Calculated properties

Ga3AlN4 in Amm2, +2% uniaxial strain along [010], other dimensions held by MACE-MPA-0 (machine-learned potential) => strain energy 4.641 meV/atom, σ (uniaxial, tension positive) 6.483 GPa
Zn2SSe in P3m1, +0.5% uniaxial strain along [0001] by MACE-MPA-0 (machine-learned potential) => strain energy 0.166 meV/atom, σ (uniaxial, tension positive) 0.499 GPa
In2GaAlO6 in P-6m2, no. 187, (11-20) plane strained biaxially by -1.5% by SevenNet-l3i5+D3(BJ) (machine-learned potential) => strain energy 4.116 meV/atom, mean in-plane normal stress in the tension-positive convention -3.827 GPa
SiTi in Fm-3m, no. 225, biaxially strained by -1.5% in the (001) plane, cell otherwise fixed by DFT-PBE (remark: doubtful) => strain energy 8.575 meV/atom